Q: What does vdW-DF2 give for LaFeSn3 (space group I4mm) (remark: doubtful: it includes the strain energy of another functional's geometry)?
A: The formation energy per atom is -0.1 eV atom⁻¹.

Q: What does PET-OMat-S (machine-learned potential) give for OsSi2 (space group Cmce)?
A: The formation energy per atom is -0.4 eV atom⁻¹.
When OsSi2 (Cmce) is measured, the formation enthalpy is -24.6 kcal/mol, or -0.356 eV/atom (298 K).

Q: What does rVV10 give for an isolated sheet of V2Se (space group P4/nmm) (thickness 1 layer)?
A: The formation energy per atom is -0.3 eV atom⁻¹.

Task: estimate the GGA-PBEsol result for InGaAl10N10As2 (space group P1).
Answer: formation energy per atom -0.9 eV atom⁻¹

Task: estimate the vdW-DF3-opt1 result for AlB2P2As (space group C2) (remark: doubtful: it includes the strain energy of another functional's geometry).
Answer: formation energy per atom -0.2 eV atom⁻¹

Task: estimate the optPBE-vdW result for YSc2Ni3 (space group P4/mmm) (remark: doubtful: it includes the strain energy of another functional's geometry).
Answer: formation energy per atom -0.5 eV atom⁻¹

Task: estimate the r2SCAN+SOC result for HfCuGe2 (space group P4/nmm) (remark: doubtful: it includes the strain energy of another functional's geometry).
Answer: formation energy per atom -0.4 eV atom⁻¹

Q: What does MACE-MPA-0 (machine-learned potential) give for CoIr5Cu2Al6 (space group Pm)?
A: The formation energy per atom is -0.2 eV atom⁻¹.

Task: estimate the r²SCAN result for Sc6BiSb2Se3 (space group C2/m).
Answer: formation energy per atom -1.4 eV atom⁻¹

Q: What does r²SCAN give for SrCaHgP2 (space group Cmc2_1)?
A: The formation energy per atom is -1.0 eV atom⁻¹.

Q: What does GGA-PBEsol give for AgIn (space group P21/m)?
A: The formation energy per atom is 0.0 eV atom⁻¹.

Task: estimate the HSE result for BaInTeO6 (space group P312) (remark: doubtful: it includes the strain energy of another functional's geometry).
Answer: formation energy per atom -1.5 eV atom⁻¹

Q: What does mBEEF give for K2Li2TiS4 (space group P1) (remark: doubtful: it includes the strain energy of another functional's geometry)?
A: The formation energy per atom is -1.5 eV atom⁻¹.

Q: What does HSE give for Co2AuCu3Sn6 (space group P312) (remark: doubtful: it includes the strain energy of another functional's geometry)?
A: The formation energy per atom is 0.1 eV atom⁻¹.

Task: estimate the LDA result for Sc5SbSe4 (space group Immm) (remark: doubtful: it includes the strain energy of another functional's geometry).
Answer: formation energy per atom -1.6 eV atom⁻¹

Q: What does PET-OMat-S (machine-learned potential) give for ordered Cd0.25Hg0.75As2 (space group C222)?
A: The formation energy per atom is 0.0 eV atom⁻¹.